Computed values

tetragonal MgTl2CdF6 in P4/mmm, No. 123
functional: GLLB-SC
hole conductivity effective mass (directional harmonic mean): 2.141 m₀